Calculated properties

With HSE06@PBE, we obtain for HfSiO4 (R-3m) (+1.5% biaxial strain in the (0001) plane) a calculated minimum vertical band gap of 6.306 eV. With PBEsol, we obtain for a sheet of PtPI a calculated minimum vertical band gap of 1.541 eV. With LDA, we obtain for In4GaAlN6 (Cm) a calculated minimum vertical band gap of 0.474 eV. Calculations on SnSi2O6 (No. 21) (ε_[010] = -1.2%, uniaxial) with HSE06@PBE yield a calculated minimum vertical band gap of 5.160 eV. With HSE06@PBE, we obtain for cubic CsPbCl3 (Pm-3m) (+1.6% biaxial strain in the (001) plane, other dimensions held) a calculated minimum vertical band gap of 2.886 eV. Calculations on Al3GaS6 (No. 146) (uniaxial ε_[0001] = +2.25%, ε⊥ = 0) with HSE06@PBE yield a calculated minimum vertical band gap of 2.738 eV. With HSE06, we obtain for Al2NP (No. 187) a calculated minimum vertical band gap of 1.813 eV. Calculations on calcium iron hydride (No. 225) (lattice parameters set to Ca2OsH6 values) with HSE06 yield a calculated minimum vertical band gap of 3.836 eV. With LDA (VWN), we obtain for Ce2ZrO6 (Immm) a calculated minimum vertical band gap of 1.962 eV. With GW (G0W0@PBEsol), we obtain for GeSi2 (No. 164) (+2% (0001) biaxial strain, out-of-plane dimension fixed) a calculated minimum vertical band gap of 1.298 eV. With PBEsol, we obtain for Pb4SeTe3 (No. 166) (+1.2% isotropic strain within the (0001) plane) a calculated minimum vertical band gap of 0.566 eV. With GLLB-SC, we obtain for GaAlN2 (No. 156) (-3% (0001) biaxial strain, out-of-plane dimension fixed) a calculated minimum vertical band gap of 4.461 eV.